- the aqueous cleavage of the Si-O bond of Si(OH)3-OGa(OH)2(H2O) (a cluster model of a silicate of Ga) by HF2⁻, 3 further explicit waters, etchant at 1 mol/L, associative path: ωB97M-V/SMD//B3LYP-D4 (remark: this method missed its lab check; includes the metal's uptake of water; the metal may hold too few waters; forms with a further bridge, which can be much lower, were left out) electronic energy of the pre-reaction complex with respect to the separated reactants -91.4 kJ mol⁻¹, ΔE‡_el (separated reactants → TS1, Si-F bond formation) -60.5 kJ mol⁻¹, electronic energy of the first intermediate (adduct) relative to the separated reactants -62.4 kJ mol⁻¹, electronic energy of the second transition state (2 hydrogen transfers) with respect to the isolated reactants -43.5 kJ mol⁻¹, E<sub>el</sub>(INT2, adduct) − E<sub>el</sub>(separated reactants) -89.0 kJ mol⁻¹, ΔE<sub>el</sub> of the Si–O bond-breaking transition state TS3 vs. separated reactants -73.9 kJ mol⁻¹
- Al<sub>2</sub>O<sub>3</sub>(0001) (α phase, clean surface), ordered monolayer of the sulfonic acid C8H18O3S (R-SO3H → RSO3* + H*, R = octyl, H* on a surface anion), grafting density 5.11 molecules/nm², 1 per simulation cell: BEEF-vdW on rev-vdW-DF2 geometries (remark: not checked against measurements) energy change per molecule on reaction of the gas with the uncoated surface (negative if energy is released) -2.34 eV